Al4 Cu3 Li1 O8 (#5), -0.5% equibiaxial strain in (010) / PBEsol / longest distance from Cu to its first shell of neighbours: 1.924 Å / strain normal to the (010) plane: 0.605 %
CuSbS2O8 (Pm), -0.8% biaxial strain in the (001) plane / PBEsol / longest distance from Cu to its first shell of neighbours: 2.002 Å / strain normal to the (001) plane: 0.323 %
Au3CuSn4 (Pmma), +1% uniaxial strain along [001] / PBEsol / longest distance from Cu to its first shell of neighbours: 2.728 Å
Co1 Cu3 (#65), [100] axis strained uniaxially by +1% / PBEsol / longest distance from Cu to its first shell of neighbours: 2.552 Å / mean transverse strain: -0.315 %